Calculated properties

AgBi₃O₄Br₂(110) surface (Amm2), 5.9 Å film
functional: vdW-DF2
remark: doubtful: it includes the strain energy of another functional's geometry
specific surface energy: 0.59 J m⁻²

RbCrI₃(100) surface (C2/m), 6.8 Å film
functional: HSE
remark: doubtful: the cell's symmetry or starting geometry may have kept it from a lower structure
specific surface energy: 0.08 J m⁻²

SrH4N2 (I41/amd), (001) surface, 13.6 Å film
functional: optPBE-vdW
specific surface energy: 0.46 J m⁻²

quaternary Heusler TiFeCoSn(110) surface, 4.2 Å film
functional: r2SCAN+rVV10
remark: doubtful
specific surface energy: 1.87 J m⁻²

LaCuS₂(112̄0) surface (P3m1), 12.1 Å film
functional: HSE12
remark: doubtful: it includes the strain energy of another functional's geometry
specific surface energy: 0.51 J m⁻²

Zr2NbAg (P4/mmm), (110) surface, 4.8 Å film
functional: r²SCAN
specific surface energy: 1.65 J m⁻²

Sc₄WRu₅(101) surface (P4/mmm), 12.3 Å film
functional: r2SCAN+SOC
remark: doubtful: it includes the strain energy of another functional's geometry
specific surface energy: 2.45 J m⁻²

FrCuAs (C2/m), (010) surface, 6.2 Å film
functional: GGA-PBEsol
specific surface energy: 0.48 J m⁻²

ZrPd₄Al₃(101̄0) surface (R3̄m), 6.3 Å film
functional: PET-OMat-S (machine-learned potential)
specific surface energy: 1.47 J m⁻²

Cu₃In(100) surface (I4/mmm), 7.6 Å film
functional: r2SCAN+SOC
remark: doubtful: it includes the strain energy of another functional's geometry
specific surface energy: 1.28 J m⁻²

ordered Cs₀.₂Rb₀.₈Br(110) surface (I4/mmm), 3.5 Å film
functional: GGA-PBEsol
specific surface energy: 0.11 J m⁻²

SrCaNi₃(112̄0) surface (P3m1), 4.0 Å film
functional: PET-OMat-S (machine-learned potential)
specific surface energy: 0.88 J m⁻²

Sc₆Sb₅Se(010) surface (C2/m), 18.3 Å film
functional: r2SCAN+D3(BJ)-ATM
specific surface energy: 1.28 J m⁻²

MgZrSb₂(101̄0) surface (P3̄m1), 10.6 Å film
functional: PET-OMat-S (machine-learned potential)
specific surface energy: 0.68 J m⁻²

cotunnite-type manganese(II) fluoride(001) surface, 10.3 Å film
functional: HSE
remark: not the ground state; doubtful: the cells may differ in a second way, such as a distortion that only some of them made, so their differences needn't come from the stated change
specific surface energy: 0.10 J m⁻²

Al₄N₂PAs(112̄0) surface (P3m1), 8.8 Å film
functional: LDA
remark: doubtful: it includes the strain energy of another functional's geometry
specific surface energy: 0.38 J m⁻²

Ta₃Mo₄Cr(110) surface (P4/mmm), 4.5 Å film
functional: GGA-PBEsol
specific surface energy: 2.97 J m⁻²

Ag₄Cu(001) surface (P4/nmm), 19.1 Å film
functional: AM05
remark: doubtful: it includes the strain energy of another functional's geometry
specific surface energy: 1.13 J m⁻²

YAuCuSi₂(100) surface (I4̄m2), 10.1 Å film
functional: HSE
remark: doubtful: it includes the strain energy of another functional's geometry
specific surface energy: 1.53 J m⁻²

Ti₂Pd₃(110) surface (Cmcm), 13.3 Å film
functional: r²SCAN
specific surface energy: 1.84 J m⁻²

Pt2Zn4AlSi (P-6m2), (11-20) surface, 8.4 Å film
functional: BLYP
remark: doubtful: it includes the strain energy of another functional's geometry
specific surface energy: 0.79 J m⁻²

Ti2N (P-31m), (10-11) surface, 6.5 Å film
functional: r²SCAN
specific surface energy: 2.41 J m⁻²

SrRh2Ga2 (Fddd), (010) surface, 10.5 Å film
functional: PET-OMat-S (machine-learned potential)
specific surface energy: 1.14 J m⁻²

Sc₅TiAs₆(010) surface (C2/m), 5.7 Å film
functional: MACE-MPA-0 (machine-learned potential)
specific surface energy: 1.26 J m⁻²

Rh8Co (I4/mmm), (001) surface, 3.7 Å film
functional: GGA-PBEsol
remark: not the ground state
specific surface energy: 2.80 J m⁻²

Be2Ru (P63/mmc), (10-10) surface, 7.5 Å film
functional: HSE03
remark: doubtful: it includes the strain energy of another functional's geometry
specific surface energy: 3.06 J m⁻²

CaGa₂Al₂(100) surface (P4/nmm), 4.3 Å film
functional: GGA-PBEsol
specific surface energy: 0.89 J m⁻²

LiAgMoO₄(100) surface (I4̄), 7.6 Å film
functional: r²SCAN
specific surface energy: 0.33 J m⁻²

WTi₂VC₄(010) surface (C2/m), 6.0 Å film
functional: HSE
remark: doubtful: it includes the strain energy of another functional's geometry
specific surface energy: 3.44 J m⁻²

Sc₅PSe₄(100) surface (I4/m), 17.0 Å film
functional: HSE03
remark: doubtful: it includes the strain energy of another functional's geometry
specific surface energy: 0.91 J m⁻²

RhAsS(110) surface (P2₁3), 4.1 Å film
functional: r2SCAN+D3(BJ)-ATM
specific surface energy: 1.67 J m⁻²

CaMgAuIn (Cmc21), (010) surface, 10.4 Å film
functional: PET-MAD-S 1.6 (machine-learned potential)
specific surface energy: 0.78 J m⁻²